First-principles data

r2SCAN meta-GGA predicts that As1 Ca3 O8 P1 (R3m, No. 160) (remark: doubtful: it includes the strain energy of another functional's geometry) has an enthalpy of mixing ΔH_mix from the R-3m end members Ca₃P₂O₈ and Ca₃As₂O₈ of 10.57 meV per atom.